Calculated properties

At the derived from G0W0@r2SCAN level, germanium monotelluride (space group Pmc2₁) (start: r²SCAN) shows a distance of the one-shot GW band gap from 0.8 eV of 0.21 eV.